Simulation summary

DFT (PBEsol) run on monoclinic Hf3TiMo2C4N2 (No. 5) (remark: doubtful: the cell and its end members may not have kept one structure) finished: mixing enthalpy with respect to Imm2 Hf2MoC2N and Imm2 Ti2MoC2N = 4.310 meV/atom